First-principles data

When Hg₂Pt₄Si in P4/mmm is calculated with isotropic Eliashberg theory in r2SCAN, the Tc obtained from the isotropic Eliashberg equations with the r²SCAN functional is 0.0 K.
We ran isotropic Eliashberg theory in r2SCAN on Au₈Li in I4/mmm and found that its Tc obtained from the isotropic Eliashberg equations with the r²SCAN functional is 0.0 K.
We ran isotropic Eliashberg theory in r2SCAN on CaIn₂ in P6₃/mmc and found that its Tc obtained from the isotropic Eliashberg equations with the r²SCAN functional is 0.0 K.
We ran isotropic Eliashberg theory in r2SCAN on BaO₃Ta in Pm-3m and found that its Tc obtained from the isotropic Eliashberg equations with the r²SCAN functional is 0.0 K.
When Be₂GeLi₄Si in P-6m2 is calculated with isotropic Eliashberg theory in r2SCAN, the Tc obtained from the isotropic Eliashberg equations with the r²SCAN functional is 0.0 K.
When RaBaBi in I4/mmm is calculated with isotropic Eliashberg theory in r2SCAN, the Tc obtained from the isotropic Eliashberg equations with the r²SCAN functional is 0.0 K.
We ran isotropic Eliashberg theory in r2SCAN on Ca2AgAl7 in P4mm and found that its Tc obtained from the isotropic Eliashberg equations with the r²SCAN functional is 0.0 K.
When TaGa3 in I4/mmm is calculated with isotropic Eliashberg theory in r2SCAN, the Tc obtained from the isotropic Eliashberg equations with the r²SCAN functional is 0.0 K.
We ran isotropic Eliashberg theory in r2SCAN on Ge₅Pt₄Zn₃ in P-43m and found that its Tc obtained from the isotropic Eliashberg equations with the r²SCAN functional is 3.4 K.
We ran isotropic Eliashberg theory in r2SCAN on CdPtSr in Pnma and found that its Tc obtained from the isotropic Eliashberg equations with the r²SCAN functional is 0.0 K.
We ran isotropic Eliashberg theory in r2SCAN on LiRh₄Y in F-43m and found that its Tc obtained from the isotropic Eliashberg equations with the r²SCAN functional is 17.0 K.
When tetragonal YC2 in I4/mmm is calculated with isotropic Eliashberg theory in r2SCAN, the Tc obtained from the isotropic Eliashberg equations with the r²SCAN functional is 3.1 K. Measurements on it find a superconducting temperature of 3.88 K (CaC2 type (C11a), body-centred tetragonal, polycrystal, arc-melted, magnetic susceptibility).
When H₆TcY₂ in Fm-3m is calculated with isotropic Eliashberg theory in r2SCAN, the Tc obtained from the isotropic Eliashberg equations with the r²SCAN functional is 21.3 K.
We ran isotropic Eliashberg theory in r2SCAN on RhRuTc₆ in P-6m2 and found that its Tc obtained from the isotropic Eliashberg equations with the r²SCAN functional is 7.2 K.
When KOs2O6 in Fm-3m is calculated with isotropic Eliashberg theory in r2SCAN, the Tc obtained from the isotropic Eliashberg equations with the r²SCAN functional is 0.0 K. When KOs2O6 (β-pyrochlore, Fd-3m) is measured, the superconducting temperature is 9.6 K (approximate).
We ran isotropic Eliashberg theory in r2SCAN on Au₂CdLa₂ in P4/mbm and found that its Tc obtained from the isotropic Eliashberg equations with the r²SCAN functional is 1.3 K.
When AlLiSc₂ in Fm-3m is calculated with isotropic Eliashberg theory in r2SCAN, the Tc obtained from the isotropic Eliashberg equations with the r²SCAN functional is 0.0 K.
When Pb₃SeZr₅ in P6₃/mcm is calculated with isotropic Eliashberg theory in r2SCAN, the Tc obtained from the isotropic Eliashberg equations with the r²SCAN functional is 0.0 K.
We ran isotropic Eliashberg theory in r2SCAN on Cu₂HgTi in Fm-3m and found that its Tc obtained from the isotropic Eliashberg equations with the r²SCAN functional is 0.0 K.
We ran isotropic Eliashberg theory in r2SCAN on BaCd₂Ge₂Li₂ in R-3m and found that its Tc obtained from the isotropic Eliashberg equations with the r²SCAN functional is 0.0 K.
We ran isotropic Eliashberg theory in r2SCAN on K₇RbSnZn in P3m1 and found that its Tc obtained from the isotropic Eliashberg equations with the r²SCAN functional is 0.0 K.
We ran isotropic Eliashberg theory in r2SCAN on half-Heusler BiNiZr and found that its Tc obtained from the isotropic Eliashberg equations with the r²SCAN functional is 2.4 K.
When FKNb₄O₅ in P4/mmm is calculated with isotropic Eliashberg theory in r2SCAN, the Tc obtained from the isotropic Eliashberg equations with the r²SCAN functional is 0.0 K.
We ran isotropic Eliashberg theory in r2SCAN on OsRe₂Si₂ in I4/mmm and found that its Tc obtained from the isotropic Eliashberg equations with the r²SCAN functional is 0.4 K.